First-principles data

crystal & symmetry & functional & remark & ΔH$_{mix}$ relative to In$_{3}$GaAs$_{4}$ (Amm2) and In$_{3}$GaSb$_{4}$ (Amm2) [meV atom⁻¹] \\
\hline
ordered In$_{0.75}$Ga$_{0.25}$Sb$_{0.75}$As$_{0.25}$ & Pm & hybrid DFT (HSE06) & - & 13.27 \\
ordered In$_{0.75}$Ga$_{0.25}$Sb$_{0.25}$As$_{0.75}$ & Pm & PET-MAD-S 1.6 (machine-learned potential) & doubtful: the cell and its end members may not have kept one structure & 23.56 \\